Simulation summary

Within PET-OMAD-S (machine-learned potential), Pb3Sn2SeTe4 in I4mm (uniaxial [100] strain of -1.2%) is found to have an E_strain of 0.447 meV/atom and a σ_uniaxial (tensile > 0) of -0.383 GPa.

In2Te5 in I4/m (-3% biaxial strain in the (001) plane) was studied in DFT (r2SCAN), where its E_strain equals 7.957 meV/atom and its avg. in-plane stress (+ = tension) equals -1.332 GPa.

GeTe2 (germanium ditelluride) in Pbcn (shear strain of +4.5% between the [100] and [001] directions) was studied in hybrid DFT (HSE06), where its E_strain equals 4.692 meV/atom and its τ equals 1.101 GPa.

Within r²SCAN+D3(BJ), InAl2B2As5 in R3m (shear strain of +1.12% between the [11-20] and [0001] directions) is found to have an E_strain of 0.326 meV/atom and a τ of 0.467 GPa.

Within r²SCAN+D4, Ga3AlPAs3 in Pmm2 (+1.5% biaxial strain in the (001) plane, other dimensions held) is found to have an E_strain of 5.411 meV/atom and an avg. in-plane stress (+ = tension) of 2.553 GPa.

CsRbAl2S4 in C2 (uniaxial [010] strain of -2%) was studied in MACE-MPA-0 (machine-learned potential), where its E_strain equals 0.597 meV/atom and its σ_uniaxial (tensile > 0) equals -0.308 GPa.

Li3N in Pm-3m (+2% uniaxial strain along [001], other dimensions held) was studied in DFT (PBEsol), where its E_strain equals 1.885 meV/atom and its σ_uniaxial (tensile > 0) equals 2.088 GPa.

InGaPAs in R3m (under biaxial strain of -3% in the (0001) plane) was studied in MS-B86bl, where its E_strain equals 19.95 meV/atom and its avg. in-plane stress (+ = tension) equals -4.561 GPa.

Within DFT (r2SCAN), LaPtSbO6 in P312 (under biaxial strain of +1.6% in the (0001) plane) is found to have an E_strain of 5.713 meV/atom and an avg. in-plane stress (+ = tension) of 4.079 GPa.

Within optB88-vdW, BaNb2O6 (barium metaniobate) in C2/m (uniaxial [001] strain of -1.6%) is found to have an E_strain of 1.785 meV/atom and a σ_uniaxial (tensile > 0) of -2.321 GPa.

CaZn7O8 in P3m1 (under biaxial strain of +0.75% in the (10-10) plane) was studied in rigid-ion Morse (force field), where its E_strain equals 0.504 meV/atom and its avg. in-plane stress (+ = tension) equals 0.875 GPa.

MgTe (magnesium telluride) in Fm-3m (+4.5% biaxial strain in (111), no Poisson relaxation) was studied in PET-OMat-S+D3(BJ) (machine-learned potential), where its E_strain equals 37.84 meV/atom and its avg. in-plane stress (+ = tension) equals 4.693 GPa.

In4AlPAs4 in Imm2 (uniaxial [100] strain of +3%) was studied in SOGGA11, where its E_strain equals 4.233 meV/atom and its σ_uniaxial (tensile > 0) equals 1.696 GPa.

ScAlN2 in P4/mmm (under biaxial strain of +1.2% in the (001) plane) was studied in PET-MAD-S 1.6 (machine-learned potential), where its E_strain equals 3.922 meV/atom and its avg. in-plane stress (+ = tension) equals 5.091 GPa.

MgCd2HgSe4 in I-42m (under biaxial strain of +2.4% in the (001) plane) was studied in OFR2, where its E_strain equals 3.683 meV/atom and its avg. in-plane stress (+ = tension) equals 0.883 GPa.

AlBN2 in Pc (uniaxial [001] strain of +1.5%) was studied in rev-vdW-DF2, where its E_strain equals 3.098 meV/atom and its σ_uniaxial (tensile > 0) equals 7.373 GPa.

Sr2CoZnO2Se2 in P3m1 (-1% uniaxial strain along [11-20]) was studied in DFT (PBEsol) (remark: not the ground state), where its E_strain equals 0.443 meV/atom and its σ_uniaxial (tensile > 0) equals -0.763 GPa.

Within DFT (PBEsol), Be2SnSiAs4 in I-4 (under biaxial strain of -0.8% in the (110) plane) is found to have an E_strain of 1.352 meV/atom and an avg. in-plane stress (+ = tension) of -1.347 GPa.

MgTiN2 in R-3m (+3% biaxial strain in (0001), no Poisson relaxation) was studied in DFT (r2SCAN), where its E_strain equals 30.45 meV/atom and its avg. in-plane stress (+ = tension) equals 16.00 GPa.

BC8 elemental silicon (under biaxial strain of -2% in the (001) plane) was studied in DFT (r2SCAN), where its E_strain equals 10.54 meV/atom and its avg. in-plane stress (+ = tension) equals -4.506 GPa.

Within r²SCAN+D3(BJ)+SOC, Cs2ZrCl6 (caesium zirconium chloride) in P-3m1 (uniaxial [1-100] strain of +1.5%) is found to have an E_strain of 0.589 meV/atom and a σ_uniaxial (tensile > 0) of 0.403 GPa.

ZrRu2Si in Fm-3m (uniaxial [001] strain of -1%) was studied in BLYP, where its E_strain equals 1.453 meV/atom and its σ_uniaxial (tensile > 0) equals -2.853 GPa.

Within DFT (r2SCAN), B4 magnesium selenide (under biaxial strain of +2.4% in the (10-10) plane) is found to have an E_strain of 6.827 meV/atom and an avg. in-plane stress (+ = tension) of 1.756 GPa.

Within DFT-LDA, InAl3Sb4 in P3m1 (+3% biaxial strain in the (11-20) plane) is found to have an E_strain of 17.96 meV/atom and an avg. in-plane stress (+ = tension) of 3.139 GPa.